First-principles data

At the LDA (VWN) level, the (001) surface plane of titanium nitride (TiN) (4.2 Å thick film) shows a D(E) averaged from about 0.2 eV below to about 0.2 eV above EF of 0.535 states/eV per atom.